Computed values

r2SCAN meta-GGA predicts that an O atom (bonded to 4 Zn; 2.41 Å from the defect) at interstitial H (charge -1; as a hydroxyl; nearest metals Zn at 2.4 Å, Zn at 2.4 Å, Zn at 2.7 Å, Zn at 2.8 Å and Zn at 2.9 Å) in non-crystalline In-Zn oxide of metal composition In:Zn = 1:3 (remark: not checked against measurements; a learned potential made the glass; it may ionize in a larger cell; metals trap two of the electrons, and in HSE06 such forms are almost never as stable as charge +1; includes a lasting rearrangement of the glass; without the cell's charged background, about 0.2 eV higher per unit of positive charge; with the core hole its sign may differ) has an initial-state oxygen 1s core-electron binding energy minus its mean value in the film without defects of -0.01 eV and an initial-state contribution to the O 1s binding energy shift, referenced to the same atom with no defect present of -0.13 eV.
r2SCAN meta-GGA gives an O atom (bonded to 3 Ga; 3.43 Å from the defect) at an O vacancy with one H 2.5 Å away (charge -1; as H on metal; the missing O was bonded to 2 Ga and 2 Zn; the metals nearest to the vacant site are Zn at 1.6 Å, Ga at 2.1 Å, Ga at 2.2 Å, Zn at 2.4 Å and Ga at 3.6 Å) in amorphous Ga-Zn oxide (Ga:Zn = 2:1) (remark: not checked against measurements; a learned potential made the glass; metals trap two of the electrons; without the cell's charged background, about 0.2 eV higher per unit of positive charge; with the core hole its sign may differ) an initial-state oxygen 1s core-electron binding energy minus its mean value in the film without defects of 0.29 eV and an initial-state contribution to the O 1s binding energy shift, referenced to the same atom with no defect present of -0.12 eV.
r2SCAN meta-GGA predicts that an O atom (bonded to 2 Ga and 1 Zn; 3.13 Å from the defect) at interstitial H (charge -1; as H on metal; nearest metals Zn at 1.6 Å, Zn at 1.7 Å, Ga at 2.8 Å, Ga at 3.3 Å and Zn at 3.4 Å) in non-crystalline Ga-Zn oxide of metal composition Ga:Zn = 1:1 (remark: not checked against measurements; a learned potential made the glass; usually not the lowest form at this charge; includes a lasting rearrangement of the glass; without the cell's charged background, about 0.2 eV higher per unit of positive charge; with the core hole its sign may differ) has an initial-state oxygen 1s core-electron binding energy minus its mean value in the film without defects of -0.05 eV and an initial-state contribution to the O 1s binding energy shift, referenced to the same atom with no defect present of -0.12 eV.
r2SCAN meta-GGA gives an O atom (bonded to 2 Ga and 1 Zn; 2.97 Å from the defect) at interstitial H (charge -1; as a hydroxyl; nearest metals Ga at 2.4 Å, Ga at 2.7 Å, Ga at 2.7 Å, Zn at 2.7 Å and Zn at 2.7 Å) in amorphous In-Ga-Zn oxide (In:Ga:Zn = 1:3:2) (remark: not checked against measurements; a learned potential made the glass; metals trap two of the electrons, and in HSE06 such forms are almost never as stable as charge +1; includes a lasting rearrangement of the glass; without the cell's charged background, about 0.2 eV higher per unit of positive charge; with the core hole its sign may differ) an initial-state oxygen 1s core-electron binding energy minus its mean value in the film without defects of -0.13 eV and an initial-state contribution to the O 1s binding energy shift, referenced to the same atom with no defect present of -0.29 eV.
r2SCAN meta-GGA gives an O atom (bonded to 4 In; 3.91 Å from the defect) at an O vacancy holding one H (charge +1; as H on metal; the missing O was bonded to 3 In and 1 Ga; nearest metals In at 2.1 Å, Ga at 2.2 Å, In at 2.2 Å, In at 2.5 Å and In at 3.4 Å) in amorphous In-Ga oxide (In:Ga = 3:1) (remark: not checked against measurements; a learned potential made the glass; without the cell's charged background, about 0.2 eV higher per unit of positive charge; with the core hole its sign may differ) an initial-state oxygen 1s core-electron binding energy minus its mean value in the film without defects of -0.25 eV and an initial-state contribution to the O 1s binding energy shift, referenced to the same atom with no defect present of 0.04 eV.
r2SCAN meta-GGA predicts that an O atom (bonded to 3 Ga; 3.65 Å from the defect) at an O vacancy holding one H (charge -1; as H on metal; the missing O was bonded to 3 Ga; nearest metals Ga at 1.6 Å, Ga at 1.9 Å, Ga at 2.1 Å, Ga at 3.2 Å and Ga at 3.4 Å) in amorphous Ga2O3 (remark: not checked against measurements; a learned potential made the glass; metals trap two of the electrons; without the cell's charged background, about 0.2 eV higher per unit of positive charge; with the core hole its sign may differ) has an initial-state oxygen 1s core-electron binding energy minus its mean value in the film without defects of 0.10 eV and an initial-state contribution to the O 1s binding energy shift, referenced to the same atom with no defect present of 0.06 eV.
r2SCAN meta-GGA predicts that an O atom (bonded to 4 In; 3.37 Å from the defect) at an O vacancy with one H 2.9 Å away (charge -1; as H on metal; the missing O was bonded to 3 In and 1 Zn; the metals nearest to the vacant site are In at 1.9 Å, In at 2.1 Å, Zn at 2.2 Å, In at 2.2 Å and In at 3.6 Å) in amorphous In-Ga-Zn oxide (In:Ga:Zn = 4:1:1) (remark: not checked against measurements; a learned potential made the glass; it may ionize in a larger cell; metals trap two of the electrons, and in HSE06 such forms are almost never as stable as charge +1; without the cell's charged background, about 0.2 eV higher per unit of positive charge; with the core hole its sign may differ) has an initial-state oxygen 1s core-electron binding energy minus its mean value in the film without defects of 0.25 eV and an initial-state contribution to the O 1s binding energy shift, referenced to the same atom with no defect present of -0.19 eV.
r2SCAN meta-GGA gives an O atom (bonded to 1 In, 2 Ga and 1 Zn; 2.97 Å from the defect) at an O vacancy (charge +2; the missing O was bonded to 1 In, 1 Ga and 1 Zn; nearest metals Zn at 2.4 Å, Ga at 2.8 Å, In at 2.9 Å, Ga at 3.1 Å and Ga at 3.2 Å) in a-InGaZnO (In:Ga:Zn = 1:2:1) (remark: not checked against measurements; a learned potential made the glass; without the cell's charged background, about 0.2 eV higher per unit of positive charge; with the core hole its sign may differ) an initial-state oxygen 1s core-electron binding energy minus its mean value in the film without defects of 0.53 eV and an initial-state contribution to the O 1s binding energy shift, referenced to the same atom with no defect present of 0.25 eV.
r2SCAN meta-GGA predicts that an O atom (neighbours Ga at 1.81 Å (which has 4 O), Ga at 1.99 Å (4 O), In at 2.13 Å (4 O); 2.36 Å from the defect) at an O vacancy with one H 2.2 Å away (charge -1; as H on metal; the missing O was bonded to 2 Ga and 1 Zn; the metals nearest to the vacant site are Ga at 1.6 Å, Zn at 1.7 Å, Ga at 2.7 Å, Zn at 3.1 Å and Zn at 3.2 Å) in a-InGaZnO (In:Ga:Zn = 1:1:2) (remark: not checked against measurements; a learned potential made the glass; metals trap two of the electrons, and in HSE06 such forms are almost never as stable as charge +1; includes a lasting rearrangement of the glass; without the cell's charged background, about 0.2 eV higher per unit of positive charge; with the core hole its sign may differ) has an initial-state oxygen 1s core-electron binding energy minus its mean value in the film without defects of -0.18 eV and an initial-state contribution to the O 1s binding energy shift, referenced to the same atom with no defect present of -0.97 eV.
r2SCAN meta-GGA gives an O atom (bonded to 1 Ga and 2 Zn; to 1 Ga and 3 Zn without the defect; 3.72 Å from the defect) at an O vacancy (charge 0; the missing O was bonded to 4 Zn; nearest metals Zn at 1.6 Å, Zn at 1.9 Å, Zn at 1.9 Å, Zn at 3.0 Å and In at 3.6 Å) in a-InGaZnO (In:Ga:Zn = 1:1:4) (remark: not checked against measurements; a learned potential made the glass; with the core hole its sign may differ) an initial-state oxygen 1s core-electron binding energy minus its mean value in the film without defects of -0.43 eV and an initial-state contribution to the O 1s binding energy shift, referenced to the same atom with no defect present of -0.25 eV.
r2SCAN meta-GGA predicts that an O atom (bonded to 2 Ga and 1 Zn; 3.43 Å from the defect) at an O vacancy (charge +2; the missing O was bonded to 2 Ga and 2 Zn; nearest metals Ga at 2.0 Å, Zn at 2.4 Å, Ga at 2.8 Å, Zn at 2.9 Å and Zn at 3.3 Å) in a-InGaZnO (In:Ga:Zn = 1:4:1) (remark: not checked against measurements; a learned potential made the glass; without the cell's charged background, about 0.2 eV higher per unit of positive charge; with the core hole its sign may differ) has an initial-state oxygen 1s core-electron binding energy minus its mean value in the film without defects of -0.40 eV and an initial-state contribution to the O 1s binding energy shift, referenced to the same atom with no defect present of -0.49 eV.
r2SCAN meta-GGA predicts that an O atom (bonded to 3 In and 1 Zn; 3.34 Å from the defect) at interstitial H (charge -1; as a hydroxyl; nearest metals Zn at 2.4 Å, Zn at 2.4 Å, In at 2.6 Å, In at 2.7 Å and Zn at 2.7 Å) in non-crystalline In-Zn oxide of metal composition In:Zn = 1:2 (remark: not checked against measurements; a learned potential made the glass; it may ionize in a larger cell; metals trap two of the electrons, and in HSE06 such forms are almost never as stable as charge +1; includes a lasting rearrangement of the glass; without the cell's charged background, about 0.2 eV higher per unit of positive charge; with the core hole its sign may differ) has an initial-state oxygen 1s core-electron binding energy minus its mean value in the film without defects of 0.02 eV and an initial-state contribution to the O 1s binding energy shift, referenced to the same atom with no defect present of 0.34 eV.
r2SCAN meta-GGA predicts that an O atom (bonded to 2 In and 1 Zn; to 2 In and 2 Zn without the defect; 2.92 Å from the defect) at an O vacancy (charge 0; the missing O was bonded to 1 In, 1 Ga and 1 Zn; nearest metals Ga at 1.4 Å, Zn at 1.6 Å, In at 2.1 Å, Zn at 3.3 Å and Zn at 3.4 Å) in a-InGaZnO (In:Ga:Zn = 5:1:3) (remark: not checked against measurements; a learned potential made the glass; with the core hole its sign may differ) has an initial-state oxygen 1s core-electron binding energy minus its mean value in the film without defects of -0.07 eV and an initial-state contribution to the O 1s binding energy shift, referenced to the same atom with no defect present of 0.06 eV.
r2SCAN meta-GGA gives an O atom (bonded to 3 Ga; 3.04 Å from the defect) at interstitial H (charge -1; as a hydroxyl; nearest metals Ga at 2.3 Å, Ga at 2.6 Å, Ga at 2.7 Å, Zn at 3.0 Å and Ga at 3.2 Å) in amorphous Ga-Zn oxide (Ga:Zn = 5:1) (remark: not checked against measurements; a learned potential made the glass; metals trap two of the electrons; includes a lasting rearrangement of the glass; without the cell's charged background, about 0.2 eV higher per unit of positive charge; with the core hole its sign may differ) an initial-state oxygen 1s core-electron binding energy minus its mean value in the film without defects of -0.24 eV and an initial-state contribution to the O 1s binding energy shift, referenced to the same atom with no defect present of 0.06 eV.
r2SCAN meta-GGA predicts that an O vacancy holding one H (charge +1) in amorphous InGaZnO4 (cooled at 3 K/ps) (remark: not checked against measurements; a learned potential made the glass; without the cell's charged background, about 0.2 eV higher per unit of positive charge; with the core hole its sign may differ; some sites include a lasting rearrangement of the glass) has an initial-state O 1s binding energy shift (averaged over O atoms within 4 Å of the defect, relative to the same atoms in the defect-free structure, mean of 24 sites) of 0.09 eV, an initial-state O 1s binding energy shift (averaged over O atoms within 4 Å of the defect, relative to the same atoms in the defect-free structure, minimum of 24 sites) of -0.07 eV and an O 1s core-level shift ΔEB in the initial-state approximation, averaged over all O within 4 Å of the defect and referenced to those atoms without the defect (highest value among 24 sites) of 0.27 eV.
r2SCAN meta-GGA gives an O atom (bonded to 2 In and 1 Zn; 2.28 Å from the defect) at an O vacancy holding one H (charge -1; as H on metal; the missing O was bonded to 2 In and 1 Ga; nearest metals In at 1.6 Å, Ga at 2.4 Å, In at 2.4 Å, Ga at 2.8 Å and Zn at 3.1 Å) in a-InGaZnO (In:Ga:Zn = 2:3:1) (remark: not checked against measurements; a learned potential made the glass; metals trap two of the electrons, and in HSE06 such forms are almost never as stable as charge +1; without the cell's charged background, about 0.2 eV higher per unit of positive charge; with the core hole its sign may differ) an initial-state oxygen 1s core-electron binding energy minus its mean value in the film without defects of 0.28 eV and an initial-state contribution to the O 1s binding energy shift, referenced to the same atom with no defect present of 0.65 eV.
r2SCAN meta-GGA predicts that an O atom (bonded to 3 In and 1 Zn; 3.26 Å from the defect) at an O vacancy holding one H (charge +1; as H on metal; the missing O was bonded to 1 Ga and 3 Zn; nearest metals Zn at 2.0 Å, Zn at 2.2 Å, Ga at 2.3 Å, Zn at 2.7 Å and Zn at 3.3 Å) in a-InGaZnO (In:Ga:Zn = 2:1:2) (remark: not checked against measurements; a learned potential made the glass; without the cell's charged background, about 0.2 eV higher per unit of positive charge; with the core hole its sign may differ) has an initial-state oxygen 1s core-electron binding energy minus its mean value in the film without defects of 0.63 eV and an initial-state contribution to the O 1s binding energy shift, referenced to the same atom with no defect present of 0.16 eV.
r2SCAN meta-GGA predicts that an O atom (of a hydroxyl; neighbours Zn at 2.06 Å (which has 4 O), In at 2.17 Å (5 O), In at 2.50 Å (6 O); H at 0.985 Å; 0.98 Å from the defect) at two interstitial H from a split H2 (charge 0; as one H on metal and a hydroxyl; the metals nearest to either H are Zn at 1.7 Å, Zn at 1.8 Å, Zn at 2.2 Å, In at 2.6 Å and In at 2.8 Å) in amorphous In-Ga-Zn oxide (In:Ga:Zn = 2:1:3) (remark: not checked against measurements; a learned potential made the glass; with the core hole its sign may differ) has an initial-state oxygen 1s core-electron binding energy minus its mean value in the film without defects of 1.05 eV and an initial-state contribution to the O 1s binding energy shift, referenced to the same atom with no defect present of 1.40 eV.
r2SCAN meta-GGA predicts that an O atom (bonded to 1 Ga and 2 Zn; 2.75 Å from the defect) at an O vacancy holding one H (charge -1; as H on metal; the missing O was bonded to 4 Zn; nearest metals Zn at 1.6 Å, Zn at 1.8 Å, Zn at 2.1 Å, Zn at 2.3 Å and Zn at 3.1 Å) in non-crystalline Ga-Zn oxide of metal composition Ga:Zn = 1:5 (remark: not checked against measurements; a learned potential made the glass; it may ionize in a larger cell; metals trap two of the electrons, and in HSE06 such forms are almost never as stable as charge +1; without the cell's charged background, about 0.2 eV higher per unit of positive charge; with the core hole its sign may differ) has an initial-state oxygen 1s core-electron binding energy minus its mean value in the film without defects of -0.18 eV and an initial-state contribution to the O 1s binding energy shift, referenced to the same atom with no defect present of 0.07 eV.
r2SCAN meta-GGA predicts that an O atom (bonded to 3 In; 2.11 Å from the defect) at interstitial H (charge -1; as a hydroxyl; nearest metals Zn at 2.4 Å, Zn at 2.7 Å, Zn at 2.7 Å, In at 2.8 Å and In at 2.9 Å) in non-crystalline In-Zn oxide of metal composition In:Zn = 2:1 (remark: not checked against measurements; a learned potential made the glass; it may ionize in a larger cell; metals trap two of the electrons, and in HSE06 such forms are almost never as stable as charge +1; includes a lasting rearrangement of the glass; without the cell's charged background, about 0.2 eV higher per unit of positive charge; with the core hole its sign may differ) has an initial-state oxygen 1s core-electron binding energy minus its mean value in the film without defects of -0.36 eV and an initial-state contribution to the O 1s binding energy shift, referenced to the same atom with no defect present of 0.10 eV.
r2SCAN meta-GGA predicts that an O atom (bonded to 3 In; 2.89 Å from the defect) at an O vacancy holding one H (charge -1; as H on metal; the missing O was bonded to 1 In, 1 Ga and 1 Zn; nearest metals Ga at 1.5 Å, In at 1.8 Å, Zn at 2.1 Å, In at 3.6 Å and In at 3.6 Å) in amorphous In-Ga-Zn oxide (In:Ga:Zn = 2:1:1) (remark: not checked against measurements; a learned potential made the glass; it may ionize in a larger cell; metals trap two of the electrons, and in HSE06 such forms are almost never as stable as charge +1; without the cell's charged background, about 0.2 eV higher per unit of positive charge; with the core hole its sign may differ) has an initial-state oxygen 1s core-electron binding energy minus its mean value in the film without defects of -0.94 eV and an initial-state contribution to the O 1s binding energy shift, referenced to the same atom with no defect present of -0.11 eV.
r2SCAN meta-GGA gives an O atom (bonded to 4 Zn; 3.93 Å from the defect) at interstitial H (charge -1; as a hydroxyl; nearest metals Zn at 2.4 Å, Zn at 2.4 Å, Zn at 2.6 Å, Zn at 2.8 Å and In at 2.9 Å) in non-crystalline In-Zn oxide of metal composition In:Zn = 1:5 (remark: not checked against measurements; a learned potential made the glass; it may ionize in a larger cell; metals trap two of the electrons, and in HSE06 such forms are almost never as stable as charge +1; without the cell's charged background, about 0.2 eV higher per unit of positive charge; with the core hole its sign may differ) an initial-state oxygen 1s core-electron binding energy minus its mean value in the film without defects of -0.49 eV and an initial-state contribution to the O 1s binding energy shift, referenced to the same atom with no defect present of -0.08 eV.
r2SCAN meta-GGA predicts that an O atom (bonded to 2 In and 2 Ga; to 1 In and 2 Ga without the defect; 3.15 Å from the defect) at an O vacancy holding two H (charge 0; as two H on metals; the missing O was bonded to 2 In and 1 Ga; nearest metals Ga at 1.7 Å, In at 2.2 Å, In at 2.2 Å, In at 3.6 Å and Ga at 3.7 Å) in non-crystalline In-Ga oxide of metal composition In:Ga = 1:1 (remark: not checked against measurements; a learned potential made the glass; with the core hole its sign may differ) has an initial-state oxygen 1s core-electron binding energy minus its mean value in the film without defects of 0.37 eV and an initial-state contribution to the O 1s binding energy shift, referenced to the same atom with no defect present of -0.07 eV.
r2SCAN meta-GGA predicts that an O atom (bonded to 2 In and 1 Ga; 2.43 Å from the defect) at an O vacancy holding two H (charge 0; as two H on metals; the missing O was bonded to 2 Ga; nearest metals Ga at 1.7 Å, Ga at 1.9 Å, Ga at 2.6 Å, In at 3.4 Å and In at 3.5 Å) in amorphous In-Ga oxide (In:Ga = 1:2) (remark: not checked against measurements; a learned potential made the glass; includes a lasting rearrangement of the glass; with the core hole its sign may differ) has an initial-state oxygen 1s core-electron binding energy minus its mean value in the film without defects of -0.17 eV and an initial-state contribution to the O 1s binding energy shift, referenced to the same atom with no defect present of 0.17 eV.
r2SCAN meta-GGA gives an O atom (bonded to 3 In; 3.15 Å from the defect) at an O vacancy holding two H (charge +2; as one H on metal and a hydroxyl; the missing O was bonded to 1 In and 2 Ga; nearest metals Ga at 2.0 Å, Ga at 2.1 Å, In at 2.4 Å, In at 3.0 Å and Ga at 3.7 Å) in non-crystalline In-Ga oxide of metal composition In:Ga = 2:1 (remark: not checked against measurements; a learned potential made the glass; without the cell's charged background, about 0.2 eV higher per unit of positive charge; with the core hole its sign may differ) an initial-state oxygen 1s core-electron binding energy minus its mean value in the film without defects of 0.26 eV and an initial-state contribution to the O 1s binding energy shift, referenced to the same atom with no defect present of 0.05 eV.
r2SCAN meta-GGA gives an O atom (neighbours Ga at 1.87 Å (which has 4 O), In at 2.04 Å (5 O), In at 2.04 Å (4 O); 2.4 Å from the defect) at an O vacancy holding one H (charge +1; as H on metal; the missing O was bonded to 4 In; nearest metals In at 2.1 Å, In at 2.3 Å, In at 2.3 Å, In at 2.5 Å and In at 3.1 Å) in a-InGaZnO (In:Ga:Zn = 3:1:1) (remark: not checked against measurements; a learned potential made the glass; without the cell's charged background, about 0.2 eV higher per unit of positive charge; with the core hole its sign may differ) an initial-state oxygen 1s core-electron binding energy minus its mean value in the film without defects of 0.22 eV and an initial-state contribution to the O 1s binding energy shift, referenced to the same atom with no defect present of 0.49 eV.
r2SCAN meta-GGA predicts that an O atom (bonded to 4 In; 2.95 Å from the defect) at an O vacancy (charge +2; the missing O was bonded to 2 In, 1 Ga and 1 Zn; nearest metals In at 2.0 Å, Ga at 2.1 Å, In at 2.6 Å, Zn at 2.8 Å and Zn at 3.2 Å) in a-InGaZnO (In:Ga:Zn = 3:1:2) (remark: not checked against measurements; a learned potential made the glass; includes a lasting rearrangement of the glass; without the cell's charged background, about 0.2 eV higher per unit of positive charge; with the core hole its sign may differ) has an initial-state oxygen 1s core-electron binding energy minus its mean value in the film without defects of 0.28 eV and an initial-state contribution to the O 1s binding energy shift, referenced to the same atom with no defect present of 0.31 eV.
r2SCAN meta-GGA predicts that an O atom (bonded to 4 In; 2.96 Å from the defect) at interstitial H (charge +1; as a hydroxyl; nearest metals Zn at 2.5 Å, In at 2.6 Å, In at 2.6 Å, In at 2.7 Å and In at 3.1 Å) in non-crystalline In-Zn oxide of metal composition In:Zn = 1:1 (remark: not checked against measurements; a learned potential made the glass; includes a lasting rearrangement of the glass; without the cell's charged background, about 0.2 eV higher per unit of positive charge; with the core hole its sign may differ) has an initial-state oxygen 1s core-electron binding energy minus its mean value in the film without defects of 0.37 eV and an initial-state contribution to the O 1s binding energy shift, referenced to the same atom with no defect present of 0.11 eV.
r2SCAN meta-GGA predicts that an O atom (bonded to 2 Ga and 1 Zn; 2.86 Å from the defect) at interstitial H (charge -1; as a hydroxyl; nearest metals Ga at 2.3 Å, Zn at 2.4 Å, Zn at 2.6 Å, Zn at 2.7 Å and Zn at 3.0 Å) in non-crystalline Ga-Zn oxide of metal composition Ga:Zn = 1:2 (remark: not checked against measurements; a learned potential made the glass; metals trap two of the electrons, and in HSE06 such forms are almost never as stable as charge +1; includes a lasting rearrangement of the glass; without the cell's charged background, about 0.2 eV higher per unit of positive charge; with the core hole its sign may differ) has an initial-state oxygen 1s core-electron binding energy minus its mean value in the film without defects of 0.05 eV and an initial-state contribution to the O 1s binding energy shift, referenced to the same atom with no defect present of -0.02 eV.
r2SCAN meta-GGA gives an O atom (bonded to 1 In and 2 Ga; 2.80 Å from the defect) at an O vacancy with two H 4.0 and 5.8 Å away (charge +2; as one H on metal and a hydroxyl; the missing O was bonded to 3 Ga; the metals nearest to the vacant site are Ga at 2.1 Å, Ga at 2.2 Å, Ga at 2.6 Å, Ga at 2.8 Å and Ga at 3.0 Å) in non-crystalline In-Ga oxide of metal composition In:Ga = 1:5 (remark: not checked against measurements; a learned potential made the glass; includes a lasting rearrangement of the glass; without the cell's charged background, about 0.2 eV higher per unit of positive charge; with the core hole its sign may differ) an initial-state oxygen 1s core-electron binding energy minus its mean value in the film without defects of 0.66 eV and an initial-state contribution to the O 1s binding energy shift, referenced to the same atom with no defect present of 0.48 eV.
r2SCAN meta-GGA predicts that an O atom (bonded to 1 Ga and 3 Zn; 3.99 Å from the defect) at interstitial H (charge -1; as a hydroxyl; nearest metals Zn at 2.4 Å, Ga at 2.4 Å, Zn at 2.5 Å, Zn at 2.6 Å and Ga at 2.6 Å) in a-InGaZnO (In:Ga:Zn = 1:3:6) (remark: not checked against measurements; a learned potential made the glass; metals trap two of the electrons, and in HSE06 such forms are almost never as stable as charge +1; includes a lasting rearrangement of the glass; without the cell's charged background, about 0.2 eV higher per unit of positive charge; with the core hole its sign may differ) has an initial-state oxygen 1s core-electron binding energy minus its mean value in the film without defects of 0.70 eV and an initial-state contribution to the O 1s binding energy shift, referenced to the same atom with no defect present of 0.60 eV.
r2SCAN meta-GGA predicts that an O atom (bonded to 2 In and 2 Ga; 3.23 Å from the defect) at an O vacancy (charge 0; the missing O was bonded to 1 In, 2 Ga and 1 Zn; nearest metals Ga at 1.8 Å, In at 1.8 Å, Zn at 2.5 Å, Ga at 2.5 Å and Ga at 3.5 Å) in amorphous In-Ga-Zn oxide (In:Ga:Zn = 3:2:1) (remark: not checked against measurements; a learned potential made the glass; with the core hole its sign may differ) has an initial-state oxygen 1s core-electron binding energy minus its mean value in the film without defects of 0.29 eV and an initial-state contribution to the O 1s binding energy shift, referenced to the same atom with no defect present of -0.24 eV.